AlGaCo2 in P4/mmm (uniaxial [110] strain of +3%) was studied in PBEsol, where its mean transverse strain equals -0.696 %.